{"formula": "chemisorbed O on 1 ML Ni/Ru(0001)", "xc": "r²SCAN (VASP)", "O adsorption energy at 1/4 ML [eV]": -2.95, "O adsorption energy from 1/4 to 1/2 ML [eV]": -2.02, "O adsorption energy from 1/2 to 1 ML [eV]": -0.993, "change in work function at 1/4 ML [eV]": 0.41, "upright O vibration at 1/4 ML [cm⁻¹]": 416}
{"formula": "oxygen on a monolayer of Al on Rh on Al(111) at -4.5% strain", "xc": "PET-MAD (a learned potential)", "O adsorption energy at 1/4 ML [eV]": -5.14, "O adsorption energy from 1/4 to 1/2 ML [eV]": -5.59, "O adsorption energy from 1/2 to 1 ML [eV]": -6.03, "upright O vibration at 1/4 ML [cm⁻¹]": 476}
{"formula": "oxygen on Y(0001)", "xc": "BEEF-vdW (Quantum ESPRESSO)", "O adsorption energy at 1/4 ML [eV]": -6.09, "change in work function at 1/4 ML [eV]": 0.17, "upright O vibration at 1/4 ML [cm⁻¹]": 184}
{"formula": "O adsorbed on monolayer Al on Ti/Pt(111) under -0.5% strain", "xc": "PET-MAD (a learned potential)", "O adsorption energy at 1/4 ML [eV]": -5.41, "O adsorption energy from 1/4 to 1/2 ML [eV]": -5.49, "O adsorption energy from 1/2 to 1 ML [eV]": -5.99, "upright O vibration at 1/4 ML [cm⁻¹]": 395}
{"formula": "O adsorbed on monolayer Re on Ni/Pd(111) under -3% strain", "xc": "r²SCAN (our DFT code, k points: 12)", "O adsorption energy at 1/4 ML [eV]": -3.48, "O adsorption energy from 1/4 to 1/2 ML [eV]": -3.40, "O adsorption energy from 1/2 to 1 ML [eV]": -3.11, "upright O vibration at 1/4 ML [cm⁻¹]": 551}
{"formula": "O-covered W(110) under a strain of -3%", "xc": "PET-MAD (a learned potential)", "O adsorption energy at 1/4 ML [eV]": -4.71, "O adsorption energy from 1/4 to 1/2 ML [eV]": -4.89, "O adsorption energy from 1/2 to 1 ML [eV]": -4.27, "upright O vibration at 1/4 ML [cm⁻¹]": 528}
{"formula": "O-covered Re(0001) under a strain of -1%", "xc": "BEEF-vdW (VASP, free layers: 2, layers: 4)", "O adsorption energy at 1/4 ML [eV]": -3.32, "upright O vibration at 1/4 ML [cm⁻¹]": 538}
{"formula": "oxygen on Ag(111) at +5% strain", "xc": "BEEF-vdW (VASP, free layers: 2, k points: 12, layers: 4)", "O adsorption energy at 1/4 ML [eV]": -0.515, "change in work function at 1/4 ML [eV]": 1.1}
{"formula": "O adlayer on a monolayer V film on Pt(111) under an imposed strain of -3%", "xc": "r²SCAN (our DFT code, free layers: 2, layers: 4, spin orbit: False)", "O adsorption energy at 1/4 ML [eV]": -5.83, "change in work function at 1/4 ML [eV]": -0.23}
{"formula": "chemisorbed O on 1 ML Pd/Os(0001)", "xc": "the mean of r²SCAN and BEEF-vdW", "O adsorption energy at 1/4 ML [eV]": -0.787, "O adsorption energy from 1/4 to 1/2 ML [eV]": -0.249, "O adsorption energy from 1/2 to 1 ML [eV]": 1.02, "change in work function at 1/4 ML [eV]": 1, "upright O vibration at 1/4 ML [cm⁻¹]": 452, "energy of swapping the top two layers under oxygen [eV/atom]": 0.14}
{"formula": "O/Re/Ru/Re(0001) at +1% strain", "xc": "r²SCAN (VASP, four layers)", "O adsorption energy at 1/4 ML [eV]": -3.77, "O adsorption energy from 1/4 to 1/2 ML [eV]": -3.67, "O adsorption energy from 1/2 to 1 ML [eV]": -3.35, "change in work function at 1/4 ML [eV]": 0.01}
{"formula": "O adsorbed on monolayer Pt on Rh/Ru(0001) under +6% strain", "xc": "PET-MAD (a learned potential)", "O adsorption energy at 1/4 ML [eV]": -2.15, "O adsorption energy from 1/4 to 1/2 ML [eV]": -1.58, "O adsorption energy from 1/2 to 1 ML [eV]": -0.502, "upright O vibration at 1/4 ML [cm⁻¹]": 390}
{"formula": "chemisorbed O on 1 ML Ti/Zr(0001)", "xc": "PET-MAD (a learned potential)", "O adsorption energy at 1/4 ML [eV]": -7.39, "O adsorption energy from 1/4 to 1/2 ML [eV]": -7.17, "O adsorption energy from 1/2 to 1 ML [eV]": -6.34, "upright O vibration at 1/4 ML [cm⁻¹]": 464}
{"formula": "oxygen on Fe(110) at +9% strain", "xc": "the mean of r²SCAN and BEEF-vdW", "O adsorption energy at 1/4 ML [eV]": -3.58, "upright O vibration at 1/4 ML [cm⁻¹]": 444, "energy of swapping the top two layers under oxygen [eV/atom]": 0.00}
{"formula": "oxygen adsorbed on Hf(0001)", "xc": "BEEF-vdW (Quantum ESPRESSO, free layers: 2, layers: 6, spin orbit: False)", "O adsorption energy at 1/4 ML [eV]": -6.06, "O adsorption energy from 1/4 to 1/2 ML [eV]": -5.83, "change in work function at 1/4 ML [eV]": -0.33, "upright O vibration at 1/4 ML [cm⁻¹]": 432}
{"formula": "O adsorbed on monolayer V on Rh/Ir(111) under +1% strain", "xc": "BEEF-vdW (VASP)", "O adsorption energy at 1/4 ML [eV]": -5.64, "change in work function at 1/4 ML [eV]": 0.02}
{"formula": "O/Mo/Tc/Mo(110) at -3% strain", "xc": "PET-MAD (a learned potential)", "O adsorption energy at 1/4 ML [eV]": -5.17, "O adsorption energy from 1/4 to 1/2 ML [eV]": -4.80, "O adsorption energy from 1/2 to 1 ML [eV]": -4.26, "upright O vibration at 1/4 ML [cm⁻¹]": 508}
{"formula": "O adsorbed on monolayer Re on Pt/Pd(111) under -2% strain", "xc": "the mean of r²SCAN and BEEF-vdW", "O adsorption energy at 1/4 ML [eV]": -3.33, "O adsorption energy from 1/4 to 1/2 ML [eV]": -3.21, "O adsorption energy from 1/2 to 1 ML [eV]": -2.91, "upright O vibration at 1/4 ML [cm⁻¹]": 523, "energy of swapping the top two layers under oxygen [eV/atom]": 0.80}
{"formula": "O-covered Pt(111) under a strain of -2.5%", "xc": "BEEF-vdW (Quantum ESPRESSO, free layers: 2, k points: 12, layers: 4)", "O adsorption energy at 1/4 ML [eV]": -0.752, "O adsorption energy from 1/4 to 1/2 ML [eV]": -0.294, "O adsorption energy from 1/2 to 1 ML [eV]": 1.15, "upright O vibration at 1/4 ML [cm⁻¹]": 459}
{"formula": "oxygen on Al(111) at +6% strain", "xc": "the mean of r²SCAN and BEEF-vdW", "O adsorption energy at 1/4 ML [eV]": -4.51, "upright O vibration at 1/4 ML [cm⁻¹]": 366, "energy of swapping the top two layers under oxygen [eV/atom]": 0.00}
{"formula": "oxygen on a monolayer of Co on Os(0001) at -3% strain", "xc": "r²SCAN (VASP, four layers)", "O adsorption energy at 1/4 ML [eV]": -3.19, "O adsorption energy from 1/4 to 1/2 ML [eV]": -2.57, "O adsorption energy from 1/2 to 1 ML [eV]": -1.81}
{"formula": "O adsorbed on monolayer Pt on Os/Ru(0001) under +6% strain", "xc": "the mean of r²SCAN and BEEF-vdW", "O adsorption energy at 1/4 ML [eV]": -0.884, "O adsorption energy from 1/4 to 1/2 ML [eV]": -0.556, "O adsorption energy from 1/2 to 1 ML [eV]": 0.444, "upright O vibration at 1/4 ML [cm⁻¹]": 410, "energy of swapping the top two layers under oxygen [eV/atom]": 0.017}
{"formula": "oxygen adlayer on a Ni(ML)/Ni/Co(0001) stack subjected to +1.5% strain", "xc": "the mean of r²SCAN and BEEF-vdW", "O adsorption energy at 1/4 ML [eV]": -2.52, "change in work function at 1/4 ML [eV]": 0.74, "energy of swapping the top two layers under oxygen [eV/atom]": 0.00}
{"formula": "O/Ni/Ir/Ni(111) at +5% strain", "xc": "PET-MAD (a learned potential)", "O adsorption energy at 1/4 ML [eV]": -3.97, "O adsorption energy from 1/4 to 1/2 ML [eV]": -3.06, "O adsorption energy from 1/2 to 1 ML [eV]": -1.46, "upright O vibration at 1/4 ML [cm⁻¹]": 514}
{"formula": "oxygen on a monolayer of Ru on Rh on Ru(0001) at +2% strain", "xc": "BEEF-vdW (Quantum ESPRESSO)", "O adsorption energy at 1/4 ML [eV]": -3.00, "O adsorption energy from 1/4 to 1/2 ML [eV]": -2.47, "O adsorption energy from 1/2 to 1 ML [eV]": -2.00, "upright O vibration at 1/4 ML [cm⁻¹]": 456}
{"formula": "O adlayer on a monolayer Re film on W(110) under an imposed strain of -3%", "xc": "PET-MAD (a learned potential)", "O adsorption energy at 1/4 ML [eV]": -3.90, "O adsorption energy from 1/4 to 1/2 ML [eV]": -4.00, "O adsorption energy from 1/2 to 1 ML [eV]": -3.46, "upright O vibration at 1/4 ML [cm⁻¹]": 507}
{"formula": "O adlayer on a monolayer Pd film on Ru(0001) under an imposed strain of +1.2%", "xc": "the mean of r²SCAN and BEEF-vdW", "O adsorption energy at 1/4 ML [eV]": -0.78, "O adsorption energy from 1/4 to 1/2 ML [eV]": -0.227, "O adsorption energy from 1/2 to 1 ML [eV]": 1.01, "change in work function at 1/4 ML [eV]": 0.95, "upright O vibration at 1/4 ML [cm⁻¹]": 443, "energy of swapping the top two layers under oxygen [eV/atom]": -0.079}
{"formula": "O-covered Be(0001) under a strain of -4.5%", "xc": "the mean of r²SCAN and BEEF-vdW", "remark": "the structure didn't stay intact", "O adsorption energy at 1/4 ML [eV]": -3.55, "O adsorption energy from 1/4 to 1/2 ML [eV]": -2.80, "O adsorption energy from 1/2 to 1 ML [eV]": 0.36, "change in work function at 1/4 ML [eV]": 0.40, "upright O vibration at 1/4 ML [cm⁻¹]": 545, "energy of swapping the top two layers under oxygen [eV/atom]": 0.00}
{"formula": "O adlayer on a monolayer Tc film on Pt(111) under an imposed strain of +2.4%", "xc": "the mean of r²SCAN and BEEF-vdW", "O adsorption energy at 1/4 ML [eV]": -4.02, "O adsorption energy from 1/4 to 1/2 ML [eV]": -3.51, "O adsorption energy from 1/2 to 1 ML [eV]": -3.08, "change in work function at 1/4 ML [eV]": -0.10, "upright O vibration at 1/4 ML [cm⁻¹]": 437, "energy of swapping the top two layers under oxygen [eV/atom]": 0.58}
{"formula": "chemisorbed O on 1 ML Ti/Re(0001)", "xc": "HSE06 (VASP)", "O adsorption energy at 1/4 ML [eV]": -7.00}
{"formula": "O-covered Pd(111) under a strain of -4.8%", "xc": "the mean of r²SCAN and BEEF-vdW", "O adsorption energy at 1/4 ML [eV]": -1.02, "change in work function at 1/4 ML [eV]": 0.57, "energy of swapping the top two layers under oxygen [eV/atom]": 0.00}
{"formula": "O adlayer on a monolayer Pt film on Ir(111) under an imposed strain of +3%", "xc": "the mean of r²SCAN and BEEF-vdW", "O adsorption energy at 1/4 ML [eV]": -0.868, "O adsorption energy from 1/4 to 1/2 ML [eV]": -0.452, "O adsorption energy from 1/2 to 1 ML [eV]": 0.536, "upright O vibration at 1/4 ML [cm⁻¹]": 430, "energy of swapping the top two layers under oxygen [eV/atom]": -0.026}